Simulation summary

With PBEsol, we obtain for Pb2SnCdSe4 [Pm] (on the lattice of Pb2SnZnSe4) (remark: without LO-TO splitting) an ω_max(Γ) of 191 1/cm.